Relaxed structures from a DFT study of interstitial H at the Ga core of the 30° Shockley partial in GaP (F-43m)

They can include metastable forms and reference structures, such as a clean host or a free molecule. Learned potentials proposed many of the starting structures, and made any amorphous part.

The defect in the perfect supercell (Ga288HP288, charge -1), relaxed in r2SCAN:
577
Lattice="20.0321 -18.8864 0 20.0321 18.8864 0 0 0 15.4207" pbc="T T T"
Ga 20.031 -18.884 0.003
P 20.031 -16.524 0.003
Ga 22.258 -15.734 0.002
P 15.578 -13.378 0.003
P 22.258 -13.375 0.002
Ga 17.804 -12.589 0.003
Ga 24.485 -12.58 0.001
P 11.127 -10.23 0.003
P 17.801 -10.23 0.004
P 24.484 -10.223 0.001
Ga 13.353 -9.443 0.003
Ga 20.027 -9.438 0.003
Ga 26.709 -9.417 0.012
P 13.351 -7.083 0.002
P 20.024 -7.08 0.007
Ga 8.902 -6.295 0.002
Ga 15.577 -6.296 0.003
Ga 28.91 -6.304 0.012
P 8.903 -3.934 0.002
P 15.58 -3.935 0.002
P 22.262 -3.938 -0.001
P 28.928 -3.937 0.001
P 35.612 -3.934 0.003
Ga 31.151 -3.153 0.001
Ga 4.451 -3.146 0.003
Ga 11.13 -3.149 0.002
Ga 17.808 -3.149 0.001
P 4.451 -0.786 0.003
P 11.13 -0.789 0.002
P 17.806 -0.787 0.002
P 24.478 -0.78 0.007
P 31.158 -0.788 0.002
P 37.837 -0.785 0.003
Ga 6.677 0.002 0.003
Ga 13.355 0 0.002
Ga 20.034 -0.001 0.001
Ga 26.703 0.002 0.003
Ga 33.382 -0.002 0.002
P 6.677 2.361 0.003
P 13.355 2.36 0.001
P 20.031 2.362 0.002
P 26.706 2.365 0.004
P 33.384 2.36 0.003
Ga 8.905 3.144 0.004
Ga 15.581 3.148 0.001
Ga 28.932 3.148 0.003
Ga 35.609 3.148 0.003
Ga 22.257 3.151 0.003
P 8.906 5.5 0.005
P 15.58 5.509 0
P 22.256 5.512 0.002
P 28.933 5.51 0.003
Ga 11.128 6.299 0.001
Ga 17.805 6.296 0.001
Ga 24.482 6.297 0.002
Ga 31.159 6.296 0.003
P 17.806 8.657 0.001
P 24.482 8.658 0.002
Ga 13.351 9.443 0.001
Ga 20.031 9.445 0.002
Ga 26.708 9.444 0.002
P 13.363 11.804 0.005
P 20.034 11.806 0.002
P 26.709 11.805 0.002
Ga 15.584 12.591 0.004
Ga 22.258 12.593 0.003
P 22.257 14.954 0.003
Ga 17.804 15.74 0.003
Ga 18.918 -15.736 1.93
P 18.918 -13.376 1.93
P 25.596 -13.375 1.929
Ga 14.465 -12.591 1.93
Ga 21.146 -12.586 1.929
P 14.464 -10.23 1.931
P 21.144 -10.227 1.93
P 27.821 -10.23 1.93
Ga 10.014 -9.443 1.93
Ga 16.69 -9.442 1.931
Ga 23.374 -9.436 1.927
Ga 30.045 -9.441 1.929
P 10.013 -7.082 1.93
P 16.685 -7.082 1.932
P 23.372 -7.078 1.921
P 30.047 -7.082 1.93
Ga 12.239 -6.296 1.93
Ga 18.912 -6.297 1.928
Ga 25.609 -6.304 1.898
Ga 32.27 -6.298 1.929
P 5.564 -3.933 1.93
P 12.242 -3.937 1.929
P 18.919 -3.934 1.929
P 25.592 -3.937 1.921
P 32.271 -3.935 1.929
Ga 21.15 -3.152 1.922
Ga 27.816 -3.153 1.927
Ga 7.79 -3.146 1.93
Ga 14.468 -3.148 1.929
Ga 34.495 -3.149 1.93
P 1.112 -0.785 1.93
P 7.79 -0.787 1.93
P 14.468 -0.788 1.929
P 21.144 -0.787 1.929
P 27.818 -0.788 1.929
P 34.497 -0.787 1.93
Ga 3.338 0.004 1.93
Ga 10.018 -0.002 1.93
Ga 16.694 0 1.929
Ga 23.369 0.007 1.928
Ga 30.043 -0.003 1.929
Ga 36.722 0.001 1.93
P 3.339 2.363 1.93
P 10.018 2.356 1.93
P 16.694 2.361 1.929
P 23.366 2.369 1.932
P 30.045 2.36 1.93
P 36.724 2.362 1.93
Ga 12.243 3.148 1.929
Ga 18.919 3.148 1.929
Ga 25.593 3.15 1.931
Ga 32.27 3.147 1.93
Ga 5.565 3.153 1.93
P 12.243 5.508 1.928
P 18.919 5.51 1.929
P 25.594 5.512 1.931
P 32.271 5.508 1.93
Ga 7.792 6.299 1.929
Ga 14.467 6.296 1.929
Ga 21.143 6.298 1.929
Ga 27.82 6.296 1.93
P 14.468 8.656 1.928
P 21.145 8.659 1.929
P 27.82 8.658 1.93
Ga 16.692 9.444 1.929
Ga 23.37 9.445 1.93
P 16.698 11.805 1.931
P 23.372 11.806 1.929
Ga 18.921 12.593 1.93
Ga 25.596 12.593 1.93
P 18.919 14.954 1.93
Ga 21.144 15.741 1.93
P 26.706 -7.08 3.84
Ga 22.26 -6.298 3.849
Ga 24.486 -3.149 3.848
Ga 20.03 -18.884 3.858
P 20.031 -16.523 3.857
Ga 22.258 -15.734 3.858
P 15.579 -13.377 3.858
P 22.258 -13.375 3.857
Ga 17.805 -12.589 3.857
Ga 24.486 -12.584 3.858
P 11.126 -10.23 3.858
P 17.805 -10.229 3.858
P 24.484 -10.226 3.858
Ga 13.352 -9.444 3.858
Ga 20.033 -9.441 3.857
Ga 26.714 -9.438 3.858
P 13.349 -7.083 3.858
P 20.028 -7.08 3.854
Ga 8.902 -6.295 3.858
Ga 15.574 -6.296 3.858
Ga 28.931 -6.302 3.858
P 8.903 -3.935 3.857
P 15.579 -3.935 3.857
P 22.257 -3.935 3.854
P 28.931 -3.937 3.858
P 35.611 -3.934 3.857
Ga 11.13 -3.15 3.857
Ga 31.155 -3.152 3.858
Ga 4.451 -3.145 3.857
Ga 17.808 -3.148 3.855
P 4.451 -0.785 3.857
P 11.131 -0.791 3.856
P 17.805 -0.786 3.857
P 24.48 -0.784 3.854
P 31.158 -0.788 3.857
P 37.837 -0.785 3.857
Ga 6.678 0.003 3.857
Ga 13.356 -0.001 3.856
Ga 20.033 -0.001 3.855
Ga 26.706 -0.002 3.857
Ga 33.382 -0.002 3.858
P 6.678 2.362 3.857
P 13.356 2.359 3.856
P 20.031 2.362 3.857
P 26.707 2.361 3.857
P 33.384 2.36 3.858
Ga 8.905 3.147 3.856
Ga 15.581 3.147 3.856
Ga 28.932 3.147 3.857
Ga 35.61 3.148 3.858
Ga 22.255 3.154 3.858
P 8.905 5.506 3.855
P 15.582 5.508 3.856
P 22.255 5.514 3.858
P 28.933 5.509 3.858
Ga 11.129 6.297 3.856
Ga 17.806 6.296 3.856
Ga 24.482 6.298 3.858
Ga 31.158 6.295 3.858
P 11.129 8.656 3.855
P 17.808 8.657 3.856
P 24.482 8.659 3.858
Ga 13.353 9.443 3.856
Ga 20.032 9.445 3.857
Ga 26.708 9.444 3.858
P 13.358 11.804 3.855
P 20.036 11.806 3.856
P 26.708 11.805 3.858
Ga 15.581 12.591 3.856
Ga 22.26 12.593 3.857
P 22.258 14.954 3.857
Ga 17.804 15.74 3.857
Ga 18.918 -15.736 5.785
P 18.919 -13.376 5.785
P 25.598 -13.376 5.786
Ga 14.466 -12.591 5.785
Ga 21.146 -12.587 5.786
P 14.466 -10.23 5.785
P 21.145 -10.227 5.785
P 27.823 -10.233 5.783
Ga 10.014 -9.443 5.785
Ga 16.693 -9.443 5.785
Ga 23.373 -9.438 5.787
P 10.013 -7.082 5.786
P 16.688 -7.082 5.783
P 23.367 -7.078 5.779
P 30.051 -7.082 5.783
Ga 12.239 -6.296 5.786
Ga 18.916 -6.296 5.781
Ga 25.602 -6.299 5.765
Ga 32.274 -6.299 5.783
P 5.564 -3.934 5.785
P 12.242 -3.936 5.785
P 18.918 -3.934 5.783
P 25.591 -3.933 5.779
P 32.272 -3.936 5.786
Ga 27.818 -3.152 5.787
Ga 7.79 -3.147 5.785
Ga 14.468 -3.148 5.785
Ga 21.147 -3.15 5.782
Ga 34.495 -3.149 5.785
P 1.113 -0.785 5.785
P 7.79 -0.787 5.785
P 14.467 -0.787 5.785
P 21.144 -0.786 5.783
P 27.819 -0.788 5.785
P 34.498 -0.787 5.785
Ga 3.338 0.004 5.785
Ga 10.018 -0.004 5.783
Ga 16.694 0 5.785
Ga 23.369 0.003 5.781
Ga 30.044 -0.003 5.786
Ga 36.722 0.001 5.785
P 3.339 2.363 5.785
P 10.019 2.353 5.78
P 16.693 2.361 5.785
P 23.368 2.365 5.783
P 30.046 2.36 5.785
P 36.724 2.362 5.785
Ga 12.243 3.147 5.783
Ga 18.919 3.148 5.785
Ga 25.595 3.147 5.785
Ga 32.271 3.147 5.785
Ga 5.565 3.152 5.785
P 12.244 5.506 5.782
P 18.918 5.509 5.785
P 25.594 5.51 5.785
P 32.272 5.509 5.785
Ga 7.795 6.296 5.783
Ga 14.468 6.296 5.783
Ga 21.143 6.299 5.786
Ga 27.82 6.296 5.785
P 14.471 8.656 5.782
P 21.144 8.659 5.785
P 27.82 8.657 5.785
Ga 10.015 9.444 5.785
Ga 16.694 9.444 5.783
Ga 23.369 9.445 5.785
P 16.701 11.805 5.78
P 23.371 11.806 5.785
Ga 18.923 12.593 5.783
Ga 25.596 12.592 5.785
P 18.919 14.954 5.785
Ga 21.144 15.742 5.785
Ga 20.031 -18.884 7.713
P 20.031 -16.523 7.713
Ga 22.257 -15.734 7.713
P 15.579 -13.377 7.713
P 22.258 -13.375 7.713
Ga 17.805 -12.589 7.713
Ga 24.486 -12.585 7.716
P 11.127 -10.23 7.713
P 17.805 -10.229 7.713
P 24.487 -10.227 7.713
Ga 13.353 -9.443 7.713
Ga 20.034 -9.442 7.715
Ga 26.718 -9.436 7.717
P 13.353 -7.082 7.713
P 20.023 -7.081 7.708
P 26.705 -7.08 7.674
Ga 8.901 -6.295 7.713
Ga 15.58 -6.296 7.713
Ga 22.25 -6.297 7.708
Ga 28.931 -6.306 7.717
P 8.902 -3.934 7.713
P 15.58 -3.935 7.712
P 22.256 -3.933 7.71
P 28.933 -3.939 7.713
P 35.614 -3.933 7.712
Ga 31.156 -3.152 7.716
Ga 4.45 -3.146 7.713
Ga 11.129 -3.148 7.713
Ga 17.809 -3.149 7.713
Ga 24.482 -3.139 7.708
P 4.45 -0.786 7.713
P 11.129 -0.788 7.713
P 17.806 -0.787 7.712
P 24.479 -0.779 7.708
P 31.159 -0.788 7.713
P 37.838 -0.785 7.713
Ga 6.676 0.001 7.712
Ga 13.355 0 7.712
Ga 20.034 -0.002 7.713
Ga 26.708 -0.002 7.715
Ga 33.383 -0.001 7.713
P 6.677 2.359 7.712
P 13.354 2.36 7.712
P 20.031 2.361 7.712
P 26.707 2.361 7.713
P 33.385 2.361 7.713
Ga 8.907 3.139 7.707
Ga 15.58 3.149 7.712
Ga 22.257 3.149 7.713
Ga 28.933 3.147 7.713
Ga 35.61 3.149 7.713
P 8.909 5.491 7.703
P 15.579 5.509 7.712
P 22.256 5.511 7.713
P 28.933 5.509 7.713
Ga 11.128 6.295 7.708
Ga 17.805 6.296 7.712
Ga 24.482 6.296 7.713
Ga 31.159 6.296 7.713
P 11.133 8.653 7.71
P 17.806 8.658 7.712
P 24.482 8.658 7.713
Ga 13.354 9.444 7.708
Ga 20.03 9.446 7.713
Ga 26.707 9.444 7.713
P 13.373 11.805 7.703
P 20.032 11.806 7.713
P 26.708 11.805 7.713
Ga 15.589 12.592 7.707
Ga 22.257 12.593 7.713
P 22.257 14.953 7.713
Ga 17.805 15.741 7.712
Ga 18.918 -15.735 9.64
P 18.919 -13.375 9.64
P 25.596 -13.383 9.641
Ga 14.466 -12.59 9.64
Ga 21.146 -12.585 9.641
P 27.832 -10.264 9.623
P 14.466 -10.23 9.64
P 21.148 -10.226 9.642
Ga 10.014 -9.443 9.64
Ga 16.693 -9.442 9.641
Ga 23.38 -9.435 9.644
Ga 30.04 -9.438 9.634
P 10.014 -7.082 9.64
P 16.691 -7.082 9.64
P 23.344 -7.074 9.642
P 30.083 -7.08 9.623
Ga 12.241 -6.296 9.64
Ga 18.92 -6.296 9.642
Ga 25.553 -6.264 9.574
Ga 32.287 -6.299 9.626
P 5.564 -3.933 9.64
P 12.242 -3.935 9.64
P 18.92 -3.935 9.64
P 25.579 -3.912 9.642
P 32.278 -3.933 9.641
Ga 21.151 -3.152 9.644
Ga 27.818 -3.159 9.644
Ga 7.79 -3.146 9.64
Ga 14.469 -3.148 9.64
Ga 34.497 -3.145 9.64
P 1.111 -0.787 9.64
P 7.79 -0.787 9.64
P 14.468 -0.787 9.64
P 21.145 -0.788 9.64
P 27.819 -0.791 9.642
P 34.5 -0.783 9.64
Ga 3.336 0.001 9.64
Ga 10.017 0 9.64
Ga 16.695 -0.001 9.64
Ga 23.372 0 9.642
Ga 30.043 -0.002 9.641
Ga 36.724 0.003 9.64
P 3.336 2.359 9.64
P 10.016 2.358 9.64
P 16.693 2.361 9.64
P 23.369 2.363 9.64
P 30.046 2.361 9.64
P 36.725 2.364 9.64
Ga 5.562 3.149 9.64
Ga 12.241 3.15 9.639
Ga 18.919 3.148 9.64
Ga 25.595 3.148 9.641
Ga 32.271 3.147 9.64
P 12.24 5.509 9.639
P 18.918 5.509 9.64
P 25.595 5.51 9.64
P 32.272 5.509 9.64
Ga 7.798 6.283 9.626
Ga 14.464 6.298 9.639
Ga 21.143 6.297 9.64
Ga 27.82 6.296 9.64
P 14.466 8.658 9.639
P 21.144 8.659 9.64
P 27.82 8.657 9.64
Ga 16.69 9.444 9.639
Ga 23.369 9.445 9.64
P 16.695 11.805 9.64
P 23.37 11.806 9.64
Ga 18.918 12.592 9.641
Ga 25.595 12.593 9.64
P 18.918 14.953 9.64
Ga 21.142 15.74 9.64
H 27.658 -7.753 9.935
P 26.921 -7.233 11.199
P 20.028 -16.527 11.568
Ga 22.254 -15.74 11.568
P 15.58 -13.376 11.568
P 22.251 -13.384 11.568
Ga 17.806 -12.588 11.568
Ga 24.476 -12.594 11.568
P 11.127 -10.23 11.568
P 17.805 -10.228 11.568
P 24.464 -10.242 11.583
Ga 26.706 -9.528 11.573
Ga 13.353 -9.443 11.568
Ga 20.033 -9.44 11.57
P 13.352 -7.082 11.568
P 20.026 -7.08 11.571
Ga 8.902 -6.295 11.568
Ga 15.579 -6.296 11.568
Ga 22.258 -6.303 11.594
Ga 29.013 -6.264 11.573
P 8.902 -3.934 11.568
P 15.58 -3.935 11.567
P 22.26 -3.936 11.57
P 28.939 -3.912 11.583
P 35.612 -3.934 11.568
Ga 4.45 -3.146 11.568
Ga 11.129 -3.148 11.568
Ga 17.809 -3.15 11.568
Ga 24.491 -3.146 11.594
Ga 31.161 -3.139 11.568
P 4.451 -0.786 11.568
P 11.129 -0.788 11.568
P 17.807 -0.787 11.567
P 24.48 -0.782 11.571
P 31.164 -0.779 11.568
P 37.836 -0.787 11.568
Ga -0.003 0 11.568
Ga 6.677 0.002 11.568
Ga 13.355 0 11.567
Ga 20.035 -0.002 11.568
Ga 26.706 -0.002 11.57
Ga 33.387 0.005 11.568
P 6.677 2.361 11.568
P 13.354 2.361 11.567
P 20.032 2.361 11.567
P 26.707 2.362 11.568
P 33.387 2.365 11.568
Ga 8.904 3.148 11.569
Ga 15.58 3.149 11.567
Ga 22.257 3.149 11.568
Ga 28.933 3.147 11.568
Ga 35.612 3.151 11.568
P 8.902 5.502 11.567
P 15.579 5.509 11.566
P 22.256 5.511 11.567
P 28.933 5.509 11.568
Ga 11.124 6.299 11.567
Ga 17.804 6.297 11.567
Ga 24.482 6.297 11.568
Ga 31.159 6.296 11.568
P 11.127 8.658 11.564
P 17.805 8.658 11.567
P 24.482 8.658 11.568
Ga 13.35 9.447 11.567
Ga 20.03 9.445 11.567
Ga 26.708 9.444 11.568
P 13.36 11.807 11.567
P 20.032 11.806 11.568
P 26.708 11.805 11.568
Ga 15.58 12.59 11.569
Ga 22.257 12.593 11.568
P 22.257 14.953 11.568
Ga 17.803 15.739 11.568
Ga 25.71 -6.376 13.284
Ga 18.917 -15.737 13.496
P 18.917 -13.377 13.496
P 25.596 -13.378 13.496
Ga 14.466 -12.59 13.496
Ga 21.144 -12.586 13.496
P 14.465 -10.23 13.496
P 21.14 -10.228 13.499
P 27.819 -10.244 13.517
Ga 10.014 -9.443 13.495
Ga 16.692 -9.442 13.496
Ga 23.359 -9.416 13.503
Ga 30.039 -9.437 13.489
P 10.014 -7.082 13.495
P 16.688 -7.082 13.496
P 23.398 -7.069 13.498
P 30.059 -7.075 13.517
Ga 12.24 -6.296 13.495
Ga 18.916 -6.298 13.499
Ga 32.279 -6.297 13.501
P 25.592 -3.965 13.498
P 5.564 -3.933 13.495
P 12.242 -3.935 13.495
P 18.919 -3.935 13.496
P 32.273 -3.934 13.496
Ga 21.15 -3.151 13.496
Ga 7.79 -3.146 13.495
Ga 14.468 -3.148 13.495
Ga 27.793 -3.146 13.503
Ga 34.496 -3.148 13.496
P 1.112 -0.786 13.496
P 7.79 -0.787 13.495
P 14.468 -0.787 13.495
P 21.145 -0.787 13.495
P 27.818 -0.783 13.499
P 34.498 -0.786 13.496
Ga 3.338 0.003 13.496
Ga 10.017 -0.001 13.496
Ga 16.695 -0.001 13.495
Ga 23.372 0.004 13.499
Ga 30.043 -0.001 13.496
Ga 36.722 0.001 13.496
P 3.338 2.361 13.496
P 10.017 2.357 13.496
P 16.693 2.361 13.494
P 23.368 2.366 13.496
P 30.046 2.362 13.496
P 36.723 2.362 13.496
Ga 12.241 3.149 13.495
Ga 18.919 3.148 13.495
Ga 25.595 3.148 13.496
Ga 32.271 3.148 13.496
Ga 5.564 3.151 13.496
P 12.241 5.509 13.494
P 18.918 5.509 13.494
P 25.595 5.511 13.495
P 32.272 5.51 13.496
Ga 7.794 6.29 13.501
Ga 14.465 6.297 13.494
Ga 21.143 6.298 13.495
Ga 27.82 6.296 13.495
P 14.467 8.657 13.494
P 21.144 8.659 13.495
P 27.821 8.657 13.495
Ga 16.691 9.444 13.495
Ga 23.369 9.445 13.495
P 16.697 11.805 13.496
P 23.37 11.806 13.495
Ga 18.919 12.592 13.496
Ga 25.596 12.593 13.495
P 18.919 14.953 13.496
Ga 21.143 15.741 13.496
P 26.691 -7.069 15.387
Ga 22.264 -6.305 15.402
Ga 24.494 -3.15 15.402
P 11.126 8.659 15.419
